Calculations on a nitrogen-on-oxygen substitution (N_O) (next to 1 W) in WMoO6 (P4mm) (x_N = 8.33%) with GGA-PBE yield a calculated ε(lowest unoccupied) − ε(highest occupied) of 0.000 eV.